We ran HSE06 on Bi on the Si site in beta-Si3N4 (in its lowest form at each charge) (remark: not checked against measurements) and found that its minimum eigenvalue of the elastic dipole tensor P(q = +1), electron chemical potential at the VBM (positive for a defect that expands the host) is 19.7 eV, its intermediate principal value of the force dipole tensor (elastic dipole, positive for dilation of the crystal) in the +1 charge state, E_F at the valence band top is 22.0 eV and its highest principal component of the elastic dipole tensor, P_max (charge state +1, Fermi level at the valence band maximum, positive for expansion of the host) is 22.2 eV.
When MoCl5 adsorbed on a full inhibitor layer of iodoethane (bound by EtI → C2H4* + I* + ½ H2; 2.7 per nm²) on bare (110) face of tungsten (1.48 nm² cell) is calculated with transition-state theory on optB88-vdW//r2SCAN+rVV10 (remark: not checked against measurements; it binds more strongly between the inhibitors; the adsorbed precursor is ionized, so this holds only at about one per cell; with estimated vibrations), the Arrhenius E_des for intact molecular desorption at 400 °C is 1.43 eV, the log10(k_des/s⁻¹) for molecular desorption at 250 °C is 3.0, the log10(k_des/s⁻¹) for molecular desorption at 400 °C is 6.1 and the log10(k_des/s⁻¹) for molecular desorption at 550 °C is 8.1.
When the reaction [C6H6N]* + MoCl5 → Cl* + [C6H6N]MoCl4 at a full inhibitor layer of aniline (bound by aniline + OH* → C6H6N* + H2O; 4.2 per nm²) on amorphous HfO2 with 6.7 OH/nm² (1.19 nm² cell) is calculated with HSE06-D3(BJ)//r2SCAN+rVV10 (remark: not checked against measurements; from a constrained structure, not a true saddle; one patch of a glass that a learned potential made), the apparent activation energy relative to the separated reactants is -0.26 eV.
We ran r2SCAN+rVV10 on one Ar atom in bond-switch-generated a-SiO2 of normal density (at one cell's bottleneck, in a ring of 7 Si and 7 O atoms, centred 2.33 Å from the nearest atom of the undisturbed glass, closest contact Ar to O 2.58 Å, at the transition state) (remark: the glass is a bond-switching model) and found that its harmonic vibrational frequency of the guest's highest mode with the glass atoms frozen is 230 1/cm and its guest harm. vib. freq. (2nd highest, glass fixed) is 190 1/cm.
When an In atom (neighbours O at 2.06, 2.07, 2.08, 2.18 and 2.28 Å; nearest metal Ga at 3.27 Å; 4.31 Å from the defect) at an O vacancy (charge +1; the missing O was bonded to 2 In and 2 Zn; nearest metals Zn at 2.0 Å, In at 2.1 Å, In at 2.4 Å, Zn at 2.8 Å and In at 3.4 Å) in amorphous InGaZnO_x (In/Ga/Zn molar ratio 2/1/3) is calculated with LAK on r2SCAN geometries (remark: a learned potential made the glass; it may ionize in a larger cell; this form is never the stable one in HSE06), the local s spin magnetization inside the PAW sphere is 0.003 electrons, the p spin population ρ_p inside the atom's PAW sphere is 0.000 electrons and the d spin density integrated over the atom's PAW sphere is 0.000 electrons.
When wurtzite GaN with In on 16.7% of the cation sites ((0001) film at +3% biaxial strain, one quasi-random Ga40In8N48 cell) is calculated with HSE06 on r2SCAN+rVV10 geometries (remark: this method missed its lab check), the calculated E_gap (counting any defect levels) is 2.31 eV.
When Ir on the Si site in 4H-SiC (4H polytype, hexagonal (h) Si site, charge +1, no free-carrier scattering, averaged over directions) is calculated with HSE06 (partly with r2SCAN force constants) + T-matrix and Boltzmann transport (remark: the same calculation in r2SCAN missed its lab check on dopants that give free carriers; the defect's scattering is probably a little low; from a small supercell, whose images affect the defect strongly), the defect density threshold for 10% suppression of κ_ph at T = 300 K is 1.1e+18 cm^-3 and the defect density threshold for 50% suppression of κ_ph at T = 300 K is 3e+19 cm^-3.
We ran scalar-relativistic r2SCAN on an isolated pair of neutral C and Os atoms (lowest electronic state found, spin-unrestricted) (remark: spin-contaminated, so the true ground state's may differ) and found that its 2M_S at R = 0.7 Å is 0.00 and its 2M_S at R = 0.8 Å is 0.00.
When cyclo[C(CH3)(SiH3)CHCHCHCH] adsorbed on Sc/Si-terminated ScSi(010) (axes c < a < b) is calculated with rev-vdW-DF2 (remark: the program warned about an electronic state), the minimum adsorbate–surface Si–Sc distance is 2.73 Å, the minimum adsorbate–surface H–Sc distance is 1.99 Å, the minimum adsorbate–surface C–Sc distance is 2.62 Å, the longest C-C bond length in the adsorbate is 1.56 Å, the C-Si bond length of the adsorbed species is 1.97 Å and the length of the longest Si-H bond within the adsorbed species is 1.71 Å.
We ran LAK on r2SCAN geometries on an O atom (bonded to 2 In, 1 Ga and 1 Zn; to 3 In and 1 Ga without the defect; 3.68 Å from the defect) at an O vacancy holding two H (charge +2; as one H on metal and a hydroxyl; the missing O was bonded to 3 In and 1 Zn; nearest metals In at 2.1 Å, In at 2.1 Å, In at 2.6 Å, Zn at 2.7 Å and In at 3.6 Å) in amorphous InGaZnO_x (In/Ga/Zn molar ratio 5/1/3) (remark: such values missed their lab check; a learned potential made the glass; includes a lasting rearrangement of the glass) and found that its ¹⁷O quadrupolar coupling constant C_Q is 3.30 MHz.
We ran r2SCAN with semicore states on a Zn atom (bonded to 4 O at 1.94 to 2.13 Å) in non-crystalline Ga-Zn oxide of metal composition Ga:Zn = 1:2 (defect-free, quenched sample 1) (remark: such values missed their lab check; a learned potential made the glass) and found that its ⁶⁷Zn quadrupole coupling constant (C_Q) is 25.8 MHz.
When the surface reaction CHC(O)CHC(C)O_ads → CC(O)CHC(C)O_ads + H_ads on single-crystal Rh(211) is calculated with rev-vdW-DF2 (remark: not checked against measurements), the reaction energy for separately adsorbed reactants and products is -0.59 eV.